Computed values

Formula	Method	Remark	Calculated slab E_g [eV]
amorphous SiO₂/largely crystalline HfO₂ with a layer of Ge-Sr oxide containing 75% Ge and 25% Sr	r2SCAN with HSE06's opening	a learned potential made the glass	4.693